DFT results

Formula & Space group & System & Functional & Result \\
\hline
AlIr7 & I4/mmm & lattice parameters set to Ni7Al values & hybrid DFT (HSE06) & calculated E_g 0.00 eV \\
BiSr2TlO5 & Immm & - & hybrid DFT (HSE06) & ρ 7.191 g/cm3; mean nearest-neighbour distance 2.282 Å; cell parameter a 4.221 Å; lattice parameter b 6.336 Å; c-axis lattice parameter 11.55 Å; Tl-site bond length averaged over the 10 nearest neighbours 3.173 Å \\